## ErCr4Al8 in I4/mmm, along: 0 0 1
GGA-PBEsol results
ideal tensile strength: 17.7 GPa
tensile strain at the peak stress: 32 %